Computed values

Formula, Space group, Case, Method, Remark, Result
wurtzite GaN, P6₃mc, "Ca-Mn pair (Ca_Ga–Mn_Ga), charge +1, spin 1, about Cs symmetry, nucleus: Ga with 4 N at 1.88 to 2.08 Å, 3.31 Å from the atom with the most spin, mean of 2 alike", HSE06, -, ⁶⁹Ga quadrupolar coupling constant CQ 32.8 MHz; η 0.36; ∫(ρ↑ − ρ↓) dV over the atom's Voronoi cell 0.006 electrons; s-orbital spin population in the atom's PAW sphere 0.003 electrons; atomic p spin population ρp (PAW sphere) 0.004 electrons
beta-Ga2O3, C2/m, "Fe on Ga's site, charge -1, spin 2, on the Ga site with 6 O at a mean 2.00 Å, about Cs symmetry, nucleus: Ga with 6 O at 1.95 to 2.10 Å, 3.11 Å from the atom with the most spin, mean of 2 alike", r²SCAN on HSE06 geometries, -, ⁶⁹Ga quadrupolar coupling constant CQ 13.0 MHz; ∫(ρ↑ − ρ↓) dV over the atom's Voronoi cell 0.001 electrons
ZnGaInO₄, P2/m, "Ga-Li pair (Ga_Zn–Li_Zn), Ga and Zn ordered in rows, charge +1, spin 1/2, about C1 symmetry, nucleus: Ga with 5 O at 1.87 to 2.12 Å, 1.92 Å from the atom with the most spin", PBEsol on HSE06 geometries, "the sign means little, as η is near 1", ⁶⁹Ga quadrupolar coupling constant CQ 6.64 MHz
alpha-Al₂O₃, -, "Ga-vacancy pair (Ga_Al–Vac_O), charge +1, spin 1/2, about C1 symmetry, nucleus: Ga with 5 O at 1.90 to 2.06 Å, part of the defect and with the most spin", PBEsol on HSE06 geometries, this charge is never the stable one, ⁶⁹Ga quadrupolar coupling constant CQ 20.8 MHz; ∫(ρ↑ − ρ↓) dV over the atom's Voronoi cell 0.299 electrons
monoclinic ZrO₂, -, "Ga-Ge pair (Ga_Zr–Ge_Zr), charge 0, spin 1/2, about C1 symmetry, nucleus: Ga with 4 O at 1.89 to 1.94 Å, part of the defect, 2.46 Å from the atom with the most spin", PBEsol on HSE06 geometries, "a lower, rearranged state exists", ⁶⁹Ga quadrupolar coupling constant CQ 31.6 MHz; ∫(ρ↑ − ρ↓) dV over the atom's Voronoi cell -0.006 electrons